## monoclinic Na₂SmTe₄Y (P2/m)
r2SCAN+rVV10 results
remark: 4f levels left out
calculated direct gap Eg^dir: 1.41 eV
calculated band gap with SOC: 1.11 eV
calculated direct band gap with SOC: 1.11 eV